Simulation summary

## solution-phase reaction H₂O₂ + Si(SiH₃)(OSiH₃)₃ → H₂O + Si(OSiH₃)₄ (solvent: water), solutes in molecular (undissociated) form, 1 M in pure water, implicit solvation only
ωB97M-V/SMD//B3LYP-D4 results
remark: checked against only a few measurements
change in Gibbs energy on reaction at 25 °C: -545.4 kJ/mol
ΔE_elec of reaction: -561.2 kJ/mol

## gaseous RhI4⁻, singlet, anion of: rhodium tetraiodide
ωB97X-D3(BJ) results
remark: a ground state's spin is unsure
ZPVE: 0.077 eV
ω_min (harmonic): 47 cm^-1
maximum harmonic vibrational wavenumber: 263 cm^-1

## α-Al2O3 (R-3c), Pd on Al's site, in its lowest form at each charge
DFT-HSE06 results
remark: the supercell may bias an open shell's anisotropy; not checked against measurements
(+1/0) charge transition level above the VBM at -1.5% hydrostatic volume change: 2.993 eV
(+1/0) charge transition level above the VBM at +1.5% hydrostatic volume change: 2.892 eV
defect level E(+1/0) − E_v, (001) biaxial strain of -2%: 2.991 eV
defect level E(+1/0) − E_v, (001) biaxial strain of +2%: 2.679 eV
Fermi level above E_V at which the stable charge state changes between +1 and 0, for the lowest-energy defect orientation at -1% strain under uniaxial stress along [100]: 2.921 eV
Fermi level above E_V at which the stable charge state changes between +1 and 0, for the lowest-energy defect orientation at +1% strain under uniaxial stress along [100]: 2.864 eV

## substrate-free HfO₂ film with a thickness of 5 cation layers, cut parallel to the (111) plane of the polar Pca21 crystal, polar c axis, coverage of 1 H₂O per 45 Å² on each face
r2SCAN+rVV10 results
remark: not checked against measurements
avg. O bond length (O CN = 2, positive polar face): 2.06 Å
average net atomic charge (Bader) of oxygen with 2 cation neighbors at the polarization's positive face: -1.32 e
avg. O bond length (O CN = 3, positive polar face): 2.12 Å
average net atomic charge (Bader) of oxygen with 3 cation neighbors at the polarization's positive face: -1.32 e
avg. O bond length (O CN = 4, positive polar face): 2.16 Å
average net atomic charge (Bader) of oxygen with 4 cation neighbors at the polarization's positive face: -1.34 e

## Si, interstitial Ru atom (Ruᵢ), charge +1, spin 1/2, about D2d symmetry, nucleus: Si with 4 Si at 2.35 to 2.36 Å, 4.53 Å from the atom with the most spin, mean of 4 alike
DD-PBE0 on HSE06 geometries results
remark: the isotropic part lacks core polarization
A_iso(²⁹Si): -18.2 MHz
anisotropic part b of the silicon-29 hyperfine interaction (where A∥ = a + 2b): -2.26 MHz

## β-Si₃N₄ (P6₃/m, No. 176), Sb replacing Si (Sb_Si)
G₀W₀@r2SCAN + r2SCAN relaxation energies results
remark: the host's gap may be too narrow; not converged with the cell's size; not checked against measurements
(+/−) transition level above the valence band: 3.13 eV

## decomposition of the OH adsorbate to H and O adatoms on aluminum-terminated Al₃Ta(110)
harmonic transition-state theory on rev-vdW-DF2 results
remark: this method missed its lab check on barriers; a lower minimum than the products' lies just after the saddle
log₁₀(k_−1/s⁻¹), reverse step, per site with θ = 1 for each reacting adsorbate, T = 300 °C: 4.9

## α-cristobalite SiO2(101) with 4.9 single silanols per nm², Zr atom (in C6H20HfN3O3Zr; bonded to 3 O, and to 2 O of the surface) of the adsorbed product of the step Zr-O-H* + Hf(NMe2)4 → Zr-O-Hf(NMe2)3* + HNMe2 (earlier: ZrCl4 binds at O-H and loses Cl as HCl, then H2O replaces the grafted group's Cl with OH, releasing HCl (three times)), coverage 0.61 per nm²
PBEsol ΔSCF on r2SCAN+rVV10 geometries results
remark: not checked against measurements; the product may have lower forms; less sure, as electrons probably drifted into a level that the hole pulls down; less sure for a transition metal in a compound
Zr 3d5/2 CLS relative to Zr coordinated to 4 Cl in an isolated ZrCl₄ molecule: -1.57 eV

## one Pd atom on defect-free freestanding single-layer 1T-HfSe₂, at its adsorption site
r2SCAN+rVV10 results
remark: this method missed its lab check
magnitude of z relative to the sheet midplane: 2.00 Å

## bixbyite In₂O₃ exposing an adsorbate-free (111) plane, surface O atom (bonded to 4 In; 1.8 Å below the surface's top heavy atom; one of 12 alike)
PBEsol ΔSCF on r2SCAN+rVV10 geometries results
O 1s BE (vs. E_vac, one-point calibration to experiment): 534.98 eV
O 1s relative binding energy (substrate line set to zero): -0.13 eV

## gallium zinc oxide (amorphous, 1 Ga per 5 Zn), O atom (bonded to 4 Zn; to 3 Zn without the defect; 2.48 Å from the defect) at interstitial H (charge +1; as a hydroxyl; nearest metals Zn at 2.4 Å, Zn at 2.6 Å, Zn at 2.6 Å, Zn at 2.6 Å and Zn at 2.7 Å)
HSE06 on r2SCAN geometries results
remark: such values missed their lab check; a learned potential made the glass
¹⁷O NMR quadrupolar coupling parameter C_Q: -3.14 MHz

## α-AlF₃(011̄2) with a single AlF₃ ad-unit, reaction Al* + 3 F* + 2 HCl(g) → AlFCl2(g) + 2 HF(g) at the added Al atom (originally bonded to 5 F), 1.92 nm^2 surface supercell
RPBE//r2SCAN+rVV10 results
remark: r2SCAN+rVV10 missed its lab check on which materials etch
overall reaction energy, normalized per atom removed: 2.22 eV

## product complex of the gas-phase reaction MoCl5 + Si(OH)(NH2)3 → Mo(OSi(NH2)3)Cl4 + HCl, doublet; second reactant: a molecular model of a silanol on nitride; surface modeled: silicon nitride
ωB97X-D3(BJ) results
molybdenum–chlorine distance for the bond that the reaction cleaves: 4.63 Å
Mayer bond index of the Mo-Cl bond that the reaction cleaves: 0.00
hydrogen–oxygen distance for the bond that the reaction cleaves: 2.97 Å
Mayer bond index of the H-O bond that the reaction cleaves: 0.00
d(Mo–O) for the bond formed by the reaction: 1.82 Å
Mo-O MBO (bond formed on reaction): 1.14

## cubic Al₃Sc (Pm3̄m, No. 221), antisite mixing between the sublattices, long-range order parameter S = 0.00, with 1 fully ordered and 0 fully disordered
DFT-PBEsol results
remark: the lattice partly rebuilt itself on relaxing; a cell changed shape, which a film might not allow
density of states at the Fermi level: 0.56 states/(eV atom)
per-atom energy increase over the pristine crystal: 0.260 eV/atom

## 4H-SiC (P6₃mc, No. 186), P-vacancy pair (P_Si–V_C), 4H polytype, charge 0, spin 1/2, on the quasi-cubic site of C and the quasi-cubic site of Si, about Cs symmetry, nucleus: Si with 3 C at 1.89 Å, with the most spin
r2SCAN on HSE06 geometries results
site spin magnetisation (Voronoi-cell integration): 0.397 electrons

## wurtzite AlN (P63mc), Pt on Al's site
DFT-r2SCAN results
Bader charge on Pt for defect charge state q = -3: -0.64 e

## dissociative attachment of an electron to an isolated Os(OH) molecule yielding OH⁻ and atomic Os
ωB97M-V//ωB97X-D3(BJ) results
remark: not checked against measurements; includes a large, rough spin-orbit shift
E_th (thermochemical, 0 K): 1.86 eV

## adsorbate-free CoSi₂(111) cut to expose an intact Si-Co-Si sandwich layer, B atom (in B2H5; bonded to 3 H and B, and to Si and Co of the surface) of reacted B2H6 (split into B2H5 (on Co and Si) and H (on Co)), surface coverage 0.91 nm⁻²
PBEsol ΔSCF on r2SCAN+rVV10 geometries results
remark: its lab check passed, but had no case like this; other products may be lower
Fermi-referenced B 1s XPS binding energy calibrated to a single measured peak: 189.92 eV

## Ge–O bond-breaking reaction GeF₃-OSiH₃ + F⁻ in water (SiGe oxide cluster model), 1 M etchant, 3 more waters treated explicitly, associative channel
r2SCAN-D4/SMD//B3LYP-D4 results
remark: this method missed its lab check; no saddle was found, so a constrained structure stands in for it; in ωB97M-V/SMD it lies below a neighboring minimum, so is no barrier from that side
ΔG_TS1 referenced to the separate reactants (Ge–O bond making and H transfer, T = 25 °C): 36.1 kJ/mol

## indium gallium oxide (amorphous, 1 In per 1 Ga), O atom (of a hydroxyl; neighbours Ga at 1.92 Å (which has 5 O), In at 2.21 Å (4 O), In at 2.65 Å (7 O); H at 1.013 Å; 1.01 Å from the defect) at interstitial H (charge -1; as a hydroxyl; nearest metals Ga at 2.3 Å, In at 2.5 Å, In at 2.7 Å, In at 2.7 Å and In at 2.9 Å)
DFT-r2SCAN results
remark: such values missed their lab check; a learned potential made the glass; metals trap two of the electrons, and in HSE06 such forms are almost never as stable as charge +1; the sign means little, as η is near 1
¹⁷O NMR quadrupolar coupling parameter C_Q: 3.44 MHz
quadrupole asymmetry parameter η: 0.92

## H interstitial in amorphous In-Ga-Zn-O (In:Ga:Zn = 2:1:1), model 7 (171 atoms/cell)
DFT-r2SCAN results
remark: a learned potential made the glass; the activation energy is too high, to judge by measurements
long-range diffusion barrier relative to the most stable site, q = +1: 1.19 eV

## clean Ru(0001), band of the B-Cl stretch of Cl bonded to B and Ru (mixed with the Ru-B stretch of B bonded to two Cl and three Ru; one mode per cell) at the reacting site after the step BCl3 → BCl2* + Cl*, supercell cross-section 1.0 nm²
rev-vdW-DF2 results
remark: not checked against measurements; the product may have lower forms
per-cell infrared absorption intensity for light polarized normal to the surface: 27 km/mol

## aqueous half-reaction [MnO4]⁻ + e⁻ ⇌ [MnO4]²⁻
ωB97M-V/SMD//B3LYP-D4 with 12 explicit outer waters results
remark: the method's mean absolute error on like measurements is 0.19 V
standard potential E° vs. SHE: 1.31 V

## Mo(110) with 0.9 O per nm² on its terrace, etch step *Mo + *O → MoO(g) (the Mo is an adatom, and takes O from the terrace), 1.12 nm² cell
r2SCAN+rVV10 results
Bader charge of the reacting O atom in the activated complex: -1.14 e

## Co(CO)4 adsorbed on Co(0001)
optB88-vdW//rev-vdW-DF2 results
remark: the same calculation in rev-vdW-DF2 missed its lab check on binding energies; a ligand is bound by another atom than usual
harmonic Gibbs free energy of adsorption at 10 Pa and 200 °C: -1.86 eV
harmonic Gibbs free energy of adsorption at 10 Pa and 300 °C: -1.53 eV
harmonic Gibbs free energy of adsorption at 10 Pa and 400 °C: -1.21 eV

## gaseous Cu(hfac)(vtms)⁻, doublet, anion of: (hexafluoroacetylacetonato)(vinyltrimethylsilane)copper
ωB97X-D3(BJ) results
shortest centre–ligand Cu–O bond distance: 1.915 Å
max. central atom-ligand distance d(Cu-O): 1.921 Å
center-to-ligand Cu-C separation: 1.990 Å
∠O–Cu–O: 103 °
smallest O-Cu-vtms angle: 128 degrees
largest O-Cu-vtms angle: 129 degrees

## substrate-free Hf₀.₅Zr₀.₅O₂ film with a thickness of 8 cation layers, cut parallel to the (001) plane of the polar Pca21 crystal, in-plane cell relaxed, areas from the as-cut cell, no adsorbates, polar axis along [001], Hf and Zr on alternating planes, faces identified by the as-cut polarization
r2SCAN+rVV10 results
remark: not checked against measurements; the film left that phase as it relaxed, and what it became depends on the search
effective coordination number CN_eff for cation plane 1, starting from the surface with positive polarization charge: 5.1
effective coordination number CN_eff for cation plane 2, starting from the surface with positive polarization charge: 6.2
effective coordination number CN_eff for cation plane 3, starting from the surface with positive polarization charge: 6.5
effective coordination number CN_eff for cation plane 4, starting from the surface with positive polarization charge: 6.5
effective coordination number CN_eff for cation plane 5, starting from the surface with positive polarization charge: 6.5
effective coordination number CN_eff for cation plane 6, starting from the surface with positive polarization charge: 6.5

## AlF₂⁻ + I dissociation channel of isolated AlF₂I⁻
ωB97M-V//ωB97X-D3(BJ) results
remark: not checked against measurements
D(0 K): 2.57 eV

## an isolated pair of neutral Cl and Ga atoms, lowest electronic state found, classical scattering by the repulsive part of the potential, by centre-of-mass energy
scalar-relativistic ωB97M-V results
remark: not checked against measurements
MTCS at 100 eV: 3.36 Å²
MTCS at 300 eV: 1.95 Å²
MTCS at 1000 eV: 1.01 Å²
MTCS at 3000 eV: 0.482 Å²

## adsorbed Sc atom on Sc-terminated ScAl(111) (CsCl structure), most stable termination, unreconstructed
DFT-PBEsol results
remark: the same calculation in r2SCAN missed its lab check on pure metals' adatoms; this ideal face wouldn't be stable in equilibrium
diffusion barrier E_m: 0.94 eV
Arrhenius activation energy for diffusion (formation + migration), stoichiometric material at 300 °C: 1.81 eV

## polar orthorhombic (Pca21) ZrO2 with La on 6.25% of the cation sites and compensating vacancies on 1.56% of the O sites, stress-free, one quasi-random Zr30La2O63 cell, uniform polarization reversal with the polar and spacer layers swapping roles
r2SCAN+rVV10 results
V/N_cation at the transition state: 34.64 Å³
computed band gap (at the transition state): 4.00 eV

## clean W(110), tetrakis(dimethylamido)hafnium adsorbed on a full inhibitor layer of acetylacetone (enol) (bound by Hacac → C5H7O2* + ½ H2; 2.7 per nm²), simulation cell cross-section 1.48 nm²
transition-state theory on rev-vdW-DF2//r2SCAN+rVV10 results
remark: not checked against measurements; with estimated vibrations
log10(k_des/s⁻¹) for molecular desorption at 150 °C: 12.8